- Li4BaPd2 [P42/mnm]: r²SCAN average volume per atom 20.2 Å³/atom